Calculated properties

DD-PBE0 on HSE06 geometries predicts that the silicon–silicon complex (Si_Zr–Si_Zr) in monoclinic zirconia (#14) (charge +1, spin 1/2, about C1 symmetry, nucleus: Zr with 7 O at 2.05 to 2.26 Å, 2.21 Å from the atom with the most spin) (remark: the isotropic part lacks core polarization) has a ⁹¹Zr dipolar hyperfine term T (A∥ = a_iso + 2T) of 0.66 MHz. DFT-HSE06 predicts that the zirconium–vacancy complex (Zr_Hf–v_O) in baddeleyite-type hafnium oxide (charge -1, spin 1/2, on the O site with 4 Hf at a mean 2.20 Å, about C1 symmetry, nucleus: Zr with 6 O at 2.12 to 2.28 Å, part of the defect and with the most spin) (remark: hardly checked against measurements for such a metal; the orbital term is left out, and may be large; the isotropic part lacks core polarization) has a ⁹¹Zr dipolar hyperfine term T (A∥ = a_iso + 2T) of -11.4 MHz. PBEsol on HSE06 geometries gives sulfur at the oxygen position (S_O) in ordered Hf0.5Zr0.5O2 (#7) (polar orthorhombic phase, Hf and Zr in alternate (001) planes, charge +3, spin 1/2, on the O site with 2 Hf and 1 Zr at a mean 2.11 Å, about C1 symmetry, nucleus: Zr with 7 O at 1.97 to 2.37 Å, 4.38 Å from the atom with the most spin) (remark: this charge is never the stable one; the isotropic part lacks core polarization) a ⁹¹Zr dipolar hyperfine term T (A∥ = a_iso + 2T) of -4.84 MHz.